According to r2SCAN+U, Ba<sub>2</sub>NiNbO<sub>6</sub> (barium nickel niobium oxide) (R-3m) has a density of 6.23 g/cm³ and an E<sub>hull</sub> (compound itself excluded from the hull) of 27 meV per atom.

According to PBE, intermetallic MnPtAu (Imm2) has a maximum atomic magnetic moment μ<sub>max</sub> of 3.74 μB, a volume magnetization μ<sub>0M</sub> of 0.00 T, an absolute spin polarisation at the Fermi level of 0.0 % and an energy of the lowest non-ferromagnetic order relative to the ferromagnetic state of -117 meV per magnetic atom.

According to r2SCAN+U, KV<sub>3</sub>O<sub>5</sub> (potassium vanadium oxide) (P-1) has an E<sub>form</sub> of -2.4 eV atom⁻¹.

According to r2SCAN+rVV10, BaAu2O4 (I41/a) has a modulus of rigidity of 34 GPa and a Young's modulus of elasticity of 91 GPa.